Calculated properties

CoF2 on Co/Si-terminated CoSi(100)
functional: detailed balance with unit sticking on r2SCAN+rVV10//rev-vdW-DF2
remark: the same calculation in rev-vdW-DF2 missed its lab check on binding energies; the energy of spin polarization is rev-vdW-DF2's; some starts fell apart, so it may be short-lived; the slab's lower magnetic state isn't used
log10 of the desorption rate constant in s⁻¹ (200 °C): -9.9
log10 of the desorption rate constant in s⁻¹ (300 °C): -5.2
log10 of the desorption rate constant in s⁻¹ (400 °C): -1.9

YCl2(CO)⁻ + Cl dissociation channel of electron attachment to an isolated YCl3(CO) molecule
functional: B2GP-PLYP-D3(BJ)//ωB97X-D3(BJ)
remark: not checked against measurements
thermochemical threshold energy at 0 K: 3.90 eV

Mg-Ti co-doped wurtzite GaN with 8.33% Mg and 8.33% Ti on the cation sites, (0001) thin film under +2% biaxial strain, one quasirandom Ga40Mg4Ti4N48 supercell
functional: LDA
remark: not checked against measurements
longitudinal sound speed along c at open circuit: 7.52 km/s

the reaction CH3NC(CH3)(O)NCH3* → CH3NC(CH3)O* + CH3N* on Ni(111)
functional: rev-vdW-DF2
remark: not checked against measurements
reaction energy (each species adsorbed separately): -1.71 eV

platinum dialuminide (Fm-3m), neutral Pt vacancy, with pure platinum as the reservoir for the removed atom
functional: r2SCAN+rVV10 on rescaled r2SCAN geometries
remark: not checked against measurements
formation energy: 3.85 eV

amorphous indium gallium zinc oxide with an atomic ratio of In:Ga:Zn = 1:4:1, Ga atom (neighbours O at 1.84, 1.85, 1.89 and 1.95 Å; nearest metal Zn at 3.09 Å; 2.03 Å from the defect) at an O vacancy (charge +1; the missing O was bonded to 3 Ga; nearest metals Ga at 1.8 Å, Ga at 2.0 Å, Ga at 2.2 Å, Ga at 3.1 Å and Zn at 3.1 Å)
functional: r2SCAN
remark: not checked against measurements; a learned potential made the glass; it may ionize in a larger cell; this method's Ga and In couplings were 30 to 70% too small in two measured radicals; the isotropic part lacks core polarization; this form is never the stable one in HSE06
isotropic ⁶⁹Ga hyperfine coupling: 157 MHz
principal ⁶⁹Ga hyperfine value (smallest in size): 152 MHz
principal ⁶⁹Ga hyperfine value (middle in size): 153 MHz
principal ⁶⁹Ga hyperfine value (largest in size): 166 MHz

S diffusion along the Σ11 (113)[1-10] symmetric tilt grain boundary in fcc Rh
functional: PBEsol
remark: the same calculation in r2SCAN missed its lab check
migration barrier of the pair of substitutional S and a vacancy on Rh sites (along [1-10]): 1.34 eV
migration barrier of the pair of substitutional S and a vacancy on Rh sites (along [33-2]): 1.69 eV
migration barrier of the S interstitial or interstitialcy (along [1-10]): 2.05 eV
migration barrier of the S interstitial or interstitialcy (along [33-2]): 2.39 eV

α-cristobalite SiO2(101) surface with 4.9 single silanol groups per nm², band of the Mo-O stretch of O bonded to Mo and Si (mixed with the Si-O stretch of O bonded to Mo and Si; one mode per cell) at the reacting site after the step O-MoCl4* + H2O + H2O → O-MoCl3(OH)* + HCl + H2O (earlier: MoCl5 binds at O-H and loses Cl as HCl), cell area 1.6 nm²
functional: rev-vdW-DF2
remark: such values missed their lab check in r2SCAN+rVV10; the product may have lower forms
harmonic wavenumber: 935 cm-1

metallic silver (Fm-3m), F_i diffusion, HF and H2 partial pressures of 1 bar each, dilute-solution approximation, compound formation neglected
functional: r2SCAN+rVV10 + harmonic transition-state theory on rescaled r2SCAN geometries and vibrations
remark: not checked against measurements
log10 of the permeability in atoms/(m s) (100 °C): -7.0
log10 of the permeability in atoms/(m s) (400 °C): 4.2
log10 of the permeability in atoms/(m s) (800 °C): 9.4

cubic yttrium(III) oxide, Zr on the Y site, substitutional site 8a, coordination number 6 with O ligands, mean bond length at the site 2.28 Å
functional: r2SCAN
unpaired electrons (charge +1): 0.0
unpaired electrons (charge 0): 1

scandium trialuminide (Pm-3m), Cl bound to the Sc vacancy, nearest neighbors of Cl: 12 Al
functional: r2SCAN
remark: rough, from a coarse k-mesh
relaxation volume: 5.7 Å³

amorphous Al2O3 with 7.2 OH per nm², reaction AlMe3 → AlMe2* + Me* (AlMe3 = trimethylaluminium) at a full inhibitor layer of acetic acid (bound by AcOH + OH* → C2H3O2* + H2O; 5.4 per nm²), less one molecule per cell,, 1.11 nm² cell
functional: r2SCAN+rVV10
remark: not checked against measurements; from a constrained structure, not a true saddle; one patch of a glass that a learned potential made; the reference layer relaxed to a lower form; the slab has a lower form
transition-state energy (relative to the separated reactants): 0.95 eV
activation barrier (from the adsorbed state): 2.46 eV
shift of the transition-state energy by the inhibitor (inhibited less uninhibited surface, each at its best site): 2.25 eV

antipolar Pbca polymorph of Hf0.5Zr0.5O2 co-substituted with gadolinium (3.12% of metal sites) and gallium (3.12% of metal sites) and compensated by oxygen vacancies (1.56% of oxygen sites), 0 GPa, Hf15Zr15GdGaO63 quasirandom supercell, single configuration
functional: PBEsol
remark: not checked against measurements
energy relative to the polar Pca21 phase: -12.6 meV per formula unit

EtCp adsorbed on Ni/Si-terminated NiSi(010) (axes b < a < c)
functional: r2SCAN+rVV10//rev-vdW-DF2
remark: the same calculation in rev-vdW-DF2 missed its lab check
formation energy (against CH4(g) and H2(g)): 5.74 eV

bare Mo(110), reaction BuSH → C4H9S* + H* (by C-H scission; BuSH = butanethiol), 1.12 nm² cell, gas at 10 Pa
functional: transition-state theory on rev-vdW-DF2//r2SCAN+rVV10
remark: this method missed its lab check on sticking probabilities; assumes that the H is carried off; with estimated vibrations
log10 of the net rate per site in s⁻¹, ignoring competing reactions (150 °C): 4.4
log10 of the net rate per site in s⁻¹, ignoring competing reactions (250 °C): 4.4
log10 of the net rate per site in s⁻¹, ignoring competing reactions (350 °C): 4.3
log10 of the net rate per site in s⁻¹, ignoring competing reactions (450 °C): 4.3

bare TiN(100) slab, reaction [C4H9S]* + WF6 → F* + [C4H9S]WF5 at a full inhibitor layer of butanethiol (bound by BuSH → C4H9S* + ½ H2; 5.6 per nm²), 1.78 nm² supercell
functional: r2SCAN+rVV10
remark: not checked against measurements; in the adsorbed product the ligand only bridges to the surface; other bonds change too; the reference layer relaxed to a lower form
reaction energy (from the separated reactants to the adsorbed products): 0.54 eV